Simulation summary

When Si3N4 (P63/m) (β-Si3N4-type structure, in tension along [10-10], other stresses relaxed) is calculated with DFT (PBEsol) (remark: the same calculation in r2SCAN missed its lab check), the ideal tensile strength (first peak of the true stress) is 59.9 GPa.
When Pca2₁ ZrO2 with 3.12% Sr on cation sites, compensated by vacancies on 1.56% of O sites ((001) epitaxial film, biaxial strain of +3%, alloy modelled by one Zr31SrO63 SQS, spatially uniform switching by oxygen transit through the metal planes, via Pbcm) is calculated with DFT (PBEsol) (remark: the same calculation in r2SCAN+rVV10 missed its lab check; real films switch at far lower fields), the intrinsic coercive field from the path's steepest slope (forward) is 14.1 MV/cm and the intrinsic coercive field from the path's steepest slope (backward) is 14.2 MV/cm.
When a free-standing 0.94 nm diameter [10-10] nanowire of Ru (P63/mmc) (24 atoms per repeat, 300 K, current along the wire, by projection on atomic spheres) is calculated with r2SCAN meta-GGA (remark: magnetic here, unlike the bulk, perhaps spuriously; functionals differ widely on its moments), the share of the ballistic conductance (on the undercoordinated atoms) is 82.0 %.
We ran r²SCAN molecular dynamics on one impact of a neutral 50 eV Ar atom on adsorbate-free buckled-dimer Si(100)-p(2×2) surface (incident at 75° from the normal, on a line that passes 1.56 Å from Si at the top and 1.55 Å from Si 0.7 Å below the top, slab at 0 K, depths below the host's highest atom, negative above it) (remark: one trajectory, not a mean) and found that its depth of the projectile (at 132.9 fs) is -3.22 Å.
When the gas-phase reaction Si(OiPr)4 + NH3 → Si(NH2)(OiPr)3 + iPrOH is calculated with transition-state theory on r²SCAN-D4//PBE0-D3(BJ) (remark: not checked against measurements; the barrier from the reactants' complex may be much higher), the log10 of the rate per molecule in s⁻¹ under 100 Pa of the co-reactant (200 °C) is -11.1, the log10 of the rate per molecule in s⁻¹ under 100 Pa of the co-reactant (300 °C) is -8.8 and the log10 of the rate per molecule in s⁻¹ under 100 Pa of the co-reactant (400 °C) is -7.2.
When the reaction SiI* → I* + Si* on Si/Ti-terminated C54-TiSi2(131) (axes a < b < c) is calculated with optB88-vdW//rev-vdW-DF2 (remark: not checked against measurements; the surface itself rearranges), the reaction energy (each species adsorbed separately) is -1.17 eV.
We ran rev-vdW-DF2//r²SCAN+rVV10 on the reaction O-H* + MoF6 → O-MoF5* + HF (with that O pulled off the surface) on OH-terminated amorphous HfO2 (6.7 OH nm⁻²) (in-plane cell area 1.19 nm²) (remark: not checked against measurements; one patch of a glass that a learned potential made; other bonds change too) and found that its reaction energy (from the separated reactants to the adsorbed products) is -1.76 eV, its reaction energy (from the separated reactants to the separated products) is -1.06 eV and its desorption energy of the gaseous product is 0.70 eV.
When a Ga atom (bonded to 4 O and 1 H; to 5 O without the defect; 1.92 Å from the defect) at an O vacancy holding two H (charge +2; as one H on metal and a hydroxyl; the missing O was bonded to 4 Ga; nearest metals Ga at 1.8 Å, Ga at 2.1 Å, Ga at 2.2 Å, Ga at 2.4 Å and Ga at 3.3 Å) in amorphous Ga2O3 is calculated with r2SCAN meta-GGA (remark: not checked against measurements; a learned potential made the glass; without the cell's charged background, about 0.2 eV higher per unit of positive charge; with the core hole its sign may differ), the initial-state Ga 1s binding-energy shift (relative to its element's mean in the defect-free film) is 0.27 eV and the initial-state Ga 1s binding-energy shift (relative to the same atom without the defect) is 0.34 eV.
When an O atom (bonded to 1 In and 3 Zn; 3.14 Å from the defect) at an O vacancy (charge 0; the missing O was bonded to 2 In and 2 Zn; nearest metals In at 1.5 Å, Zn at 1.9 Å, In at 2.6 Å, Zn at 3.0 Å and Zn at 3.0 Å) in amorphous indium-zinc oxide (1:2 In:Zn) is calculated with HSE06 on r²SCAN geometries (remark: such values missed their lab check; a learned potential made the glass), the quadrupole coupling C_Q of ¹⁷O is -2.09 MHz.
We ran r²SCAN-D4//ωB97X-D3(BJ) on dissociative attachment of an electron to an isolated Ti(OH) molecule yielding OH⁻ and atomic Ti (remark: not checked against measurements; a ground state's spin is unsure) and found that its thermochemical threshold energy at 0 K is 3.53 eV.
We ran PBEsol on rescaled r²SCAN geometries on a freestanding (100) thin film (t = 1.07 nm) of copper (Fm-3m) (6-atomic-layer slab, ordered F adsorption on the top side at a coverage of 7.8 × 10¹⁴ atoms/cm², conduction along [001] at 300 K) (remark: not checked against measurements) and found that its ballistic conductance per width is 7.83 G₀/nm, its ballistic conductance per cross-sectional area is 0.568 ×10¹⁵ S/m², its ratio to the bulk's ballistic conductance per area is 0.508, its ratio to the bulk's conductivity (at the same constant relaxation time) is 0.367 and its ratio to the clean film's ballistic conductance (along the same crystal direction) is 0.556.
We ran HSE06 on r²SCAN geometries on 1/3[1-100](0001) slip in boron nitride (P63mc) (glide set) (remark: not checked against measurements) and found that its unstable stacking fault energy (relaxed only along the normal) is 3579 mJ/m² and its fault energy after the whole slip (relaxed only along the normal) is -236 mJ/m².
We ran r²SCAN with semicore states on an O atom (bonded to 3 In and 1 Zn at 2.03 to 2.41 Å) in amorphous indium-zinc oxide (1:1 In:Zn) (quenched structure 1, no defects) (remark: such values missed their lab check; a learned potential made the glass) and found that its quadrupole coupling C_Q of ¹⁷O is 3.97 MHz.
When gaseous InH2 (name: indium dihydride) is calculated with ωB97M-V//ωB97X-D3(BJ), the In 5p share of the orbital emptied by vertical ionization is 50 %, the In 5s share of the orbital emptied by vertical ionization is 22 %, the H 1s share of the orbital emptied by vertical ionization is 20 %, the share of the orbital emptied by vertical ionization that lies outside the free atoms' occupied shells is 7 % and the root-mean-square radius of the orbital emptied by vertical ionization is 1.8 Å.
When the gas-phase reaction Hf(SiCl3)Cl3 → HfCl3 + SiCl3 is calculated with ωB97M(2)//PBE0-D3(BJ) (remark: not checked against measurements), the bond dissociation enthalpy at 298 K is 266.7 kJ/mol.
We ran LAK on r²SCAN geometries on an H atom (neighbours Zn at 1.61 Å (which has 3 O), In at 2.11 Å (5 O); nearest O at 2.42 and 2.65 Å) at interstitial H (charge -1; as H on metal; nearest metals Zn at 1.6 Å, In at 2.1 Å, Ga at 2.7 Å, In at 2.8 Å and In at 3.3 Å) in amorphous In-Ga-Zn oxide (In:Ga:Zn = 2:2:1) (remark: such values missed their lab check, which had only other elements; a learned potential made the glass; usually not the lowest form at this charge; includes a lasting rearrangement of the glass) and found that its quadrupole coupling C_Q of ²H is 0.061 MHz and its field-gradient asymmetry η is 0.29.